DFT results

| compound | case | functional | remark | result |
|---|---|---|---|---|
| elementary step HCHO* → HCO* + H* on EtCp-covered Rh(111) (1.9 EtCp nm⁻²) | cell cross-section 1.57 nm^2 | optB88-vdW//rev-vdW-DF2 | the same calculation in rev-vdW-DF2 missed its lab check on clean surfaces' barriers | activation barrier from the adsorbed reactant 0.19 eV; reverse activation barrier from the separately adsorbed products 0.74 eV |
| β-Si₃N₄(0001) surface with 6.0 NH₂/nm² and 6.0 NH/nm² | reaction N-H* + Sn(tBu)(NMe2)3 → N-Sn(tBu)(NMe2)2* + HNMe2 (first ligand exchange), slab area 1.50 nm² per cell | r2SCAN+rVV10 | - | zero-point correction to the activation barrier (from the adsorbed state) -0.11 eV; zero-point correction to the transition-state energy (relative to the separated reactants) -0.09 eV; zero-point correction to the adsorption energy before reaction 0.02 eV; zero-point correction to the reaction energy (from the separated reactants to the separated products) 0.04 eV |